First-principles data

sodium cobalt oxide (Na₇Co₂O₆) in Cc, monoclinic / HSE06 / theoretical smallest direct band-gap energy Eg,dir 2.49 eV
BaLa₂TeO₈ in P1̄, triclinic / r²SCAN / theoretical smallest direct band-gap energy Eg,dir 3.29 eV / theoretical band gap with SOC 3.11 eV
potassium praseodymium promethium selenide (K₃Pr₂PmSe₆) in C2/m, monoclinic / HSE06 (remark: 4f levels left out) / theoretical smallest direct band-gap energy Eg,dir 3.05 eV
KNaMgH4 in Cmcm / HSE06 / theoretical smallest direct band-gap energy Eg,dir 4.65 eV / theoretical band gap with SOC 4.45 eV
strontium yttrium copper selenide (SrYCuSe₃) in Cmcm, orthorhombic / HSE06 / theoretical smallest direct band-gap energy Eg,dir 2.16 eV / theoretical band gap with SOC 1.85 eV
potassium titanium bromide (K₃TiBr₇) in Cm, monoclinic / r²SCAN+rVV10 / theoretical smallest direct band-gap energy Eg,dir 1.19 eV
C₁₁H₁₅N₅O₂ in P1̄, triclinic / HSE06 / theoretical smallest direct band-gap energy Eg,dir 4.42 eV / theoretical band gap with SOC 4.40 eV
KTlPdBr6 in C2 / HSE06 / theoretical smallest direct band-gap energy Eg,dir 2.14 eV / theoretical band gap with SOC 2.04 eV / theoretical Eg^dir (with SOC) 2.13 eV